First-principles data

ZrOF2·3H2O in Cmcm, no. 63 by r2SCAN, of the electrons alone, at long wavelengths => double refraction 0.288, refractive index 1.622
NaRbTe2Zn in C2/c, no. 15 by r2SCAN, of the electrons alone => double refraction 0.170, refractive index 2.180
KCuThTe3 in Cmcm by r2SCAN, of the electrons alone, at long wavelengths => double refraction 0.576
AgS2Sc in P63mc, no. 186 by r2SCAN, of the electrons alone, at long wavelengths => double refraction 0.037, refractive index 2.917
CuLuS2 in P21/c, no. 14 by r2SCAN, of the electrons alone, at long wavelengths => double refraction 0.106, refractive index 2.929
Ag2GeS3 in Cmc21, no. 36 by r2SCAN, of the electrons alone, at long wavelengths => double refraction 0.149, refractive index 2.689
LiTl2YF6 in Fm-3m by HSE06, of the electrons alone, at long wavelengths => double refraction 0.000, refractive index 1.670
F6Na3Sc in Fm-3m, no. 225 by r2SCAN, of the electrons alone, at long wavelengths => double refraction 0.000, refractive index 1.389; vs experiment: F6Na3Sc (β, P21/c): refractive index 1.368 (at 589 nm, in the basal plane)
RbAuP in Cmce by r2SCAN, of the electrons alone, at long wavelengths => double refraction 0.693, refractive index 2.596
AuCl4Ga in Cmcm, no. 63 by r2SCAN, of the electrons alone, at long wavelengths => double refraction 0.084, refractive index 1.835
CIPS (CuInP2S6) in Cc, no. 9 by r2SCAN, of the electrons alone, at long wavelengths => double refraction 0.542, refractive index 2.537
CsYZnSe3 in Cmcm by r2SCAN, of the electrons alone => double refraction 0.304, refractive index 2.244
H2P2Pt in Pbca, no. 61 by r2SCAN, of the electrons alone, at long wavelengths => double refraction 0.251, refractive index 3.092
Cl6HfTe6 in Pbcm, no. 57 by r2SCAN, of the electrons alone, at long wavelengths => double refraction 0.822, refractive index 2.685
ZnGeP2S6 in R3 by r2SCAN, of the electrons alone, at long wavelengths => double refraction 0.244, refractive index 2.581
AsLi2SbTe4 in R-3m, no. 166 by r2SCAN, of the electrons alone, at long wavelengths => double refraction 1.241, refractive index 4.350
AuCl4Tl in C2/m, no. 12 by r2SCAN, of the electrons alone, at long wavelengths => double refraction 0.410, refractive index 2.012
Cs3BAs2 in Immm by r2SCAN, of the electrons alone, at long wavelengths => double refraction 0.444, refractive index 2.117
AsClSi in Pmn21, no. 31 by r2SCAN, of the electrons alone => double refraction 0.463, refractive index 2.450
CaCl3Tl in Pnma, no. 62 by r2SCAN, of the electrons alone, at long wavelengths => double refraction 0.004, refractive index 1.809
AsLiTe2 in R-3m, no. 166 by r2SCAN, of the electrons alone, at long wavelengths => double refraction 1.530, refractive index 4.500
F7KSc2 in Cmmm, no. 65 by HSE06, of the electrons alone, at long wavelengths => double refraction 0.027, refractive index 1.474
B2F7Rb in Cm, no. 8 by r2SCAN, of the electrons alone, at long wavelengths => double refraction 0.014, refractive index 1.345
NaS7SiY3 in P63, no. 173 by r2SCAN, of the electrons alone, at long wavelengths => double refraction 0.028, refractive index 2.517